First-principles data

Within r²SCAN+rVV10, C$_{12}$H$_{8}$O$_{4}$ (space group P-1, triclinic) is found to have a conduction-band density-of-states effective mass of 2.0 m_0, an effective density of states at the conduction band edge at 300 K of 7e+19 per cm³, a splitting between the lowest and second-lowest conduction bands of 1.15 eV, a hole effective mass m$_{p}$* of 7.2 m_0, a m$_{h}$* (DOS) of 8.7 m_0 and an effective density of states in the valence band at 300 K of 6.5e+20 per cm³. Within DFT-r2SCAN, KLiZnP2O7 (space group Pmc21) is found to have a conduction-band density-of-states effective mass of 0.55 m_0, an effective density of states at the conduction band edge at 300 K of 1e+19 per cm³, a splitting between the lowest and second-lowest conduction bands of 0.82 eV, a hole effective mass m$_{p}$* of 6.1 m_0, a m$_{h}$* (DOS) of 7.7 m_0 and an effective density of states in the valence band at 300 K of 5.4e+20 per cm³. Sc2Zr2O7 (space group C2/m) was studied in DFT-r2SCAN, where its conduction-band density-of-states effective mass equals 1.1 m_0, its effective density of states at the conduction band edge at 300 K equals 2.9e+19 per cm³, its splitting between the lowest and second-lowest conduction bands equals 0.35 eV, its hole effective mass m$_{p}$* equals 6.1 m_0, its m$_{h}$* (DOS) equals 12 m_0 and its effective density of states in the valence band at 300 K equals 1.1e+21 per cm³. Within r²SCAN+U, O$_{4}$PuU (space group R-3m, rhombohedral) is found to have a conduction-band density-of-states effective mass of 8.1 m_0, an effective density of states at the conduction band edge at 300 K of 5.8e+20 per cm³, an energy separation to the next conduction band of the same spin of 0.02 eV, an energy distance to the bottom of the conduction band of opposite spin of 1.01 eV, a hole effective mass m$_{p}$* of 2.8 m_0 and a m$_{h}$* (DOS) of 4.3 m_0. Within r²SCAN+rVV10, C$_{14}$H$_{12}$BF$_{2}$NO$_{2}$ (space group Cc, monoclinic) is found to have a conduction-band density-of-states effective mass of 11 m_0, an effective density of states at the conduction band edge at 300 K of 9.7e+20 per cm³, a splitting between the lowest and second-lowest conduction bands of 0.00 eV, a hole effective mass m$_{p}$* of 7.7 m_0, a m$_{h}$* (DOS) of 11 m_0 and an effective density of states in the valence band at 300 K of 9.1e+20 per cm³. Tl4CrI6 (space group P4/mnc) was studied in r²SCAN+U+rVV10, where its conduction-band density-of-states effective mass equals 0.53 m_0, its effective density of states at the conduction band edge at 300 K equals 9.8e+18 per cm³, its energy separation to the next conduction band of the same spin equals 0.24 eV, its energy distance to the bottom of the conduction band of opposite spin equals 0.95 eV, its hole effective mass m$_{p}$* equals 7.9 m_0 and its m$_{h}$* (DOS) equals 8.0 m_0. O$_{6}$SbTiY (space group P-31c, trigonal) was studied in DFT-r2SCAN, where its conduction-band density-of-states effective mass equals 3.3 m_0, its effective density of states at the conduction band edge at 300 K equals 1.5e+20 per cm³, its splitting between the lowest and second-lowest conduction bands equals 0.00 eV, its hole effective mass m$_{p}$* equals 4.7 m_0, its m$_{h}$* (DOS) equals 14 m_0 and its effective density of states in the valence band at 300 K equals 1.4e+21 per cm³. Within r²SCAN+rVV10, C23H28NO3P (space group P1) is found to have a conduction-band density-of-states effective mass of 7.4 m_0, an effective density of states at the conduction band edge at 300 K of 5.1e+20 per cm³, a splitting between the lowest and second-lowest conduction bands of 0.35 eV, a hole effective mass m$_{p}$* of 13 m_0, a m$_{h}$* (DOS) of 9.7 m_0 and an effective density of states in the valence band at 300 K of 7.6e+20 per cm³.